elemental selenium (Se) [P3121], substitutional S dopant (S_Se), 1 of 27 replaced by revPBE+D3(BJ) (remark: doubtful: it includes the strain energy of another functional's geometry) → substitution energy -0.1 eV
ordered W0.5Mo0.5S2 [P-6m2], Sb at the W position (Sb_W), 1 of 4 replaced by optB88-vdW (remark: doubtful: it includes the strain energy of another functional's geometry) → substitution energy 5.4 eV
Ag5PS4Cl2 [Amm2], As substituting for S (4-fold site), 1 in 12 by DFT-PBE (remark: doubtful: it includes the strain energy of another functional's geometry) → substitution energy 1.5 eV
Al3YN4 [C2/m], Ga at the Al position (Ga_Al) (6-fold site), 1 of 12 replaced by PET-OMat-S (machine-learned potential) → substitution energy 2.2 eV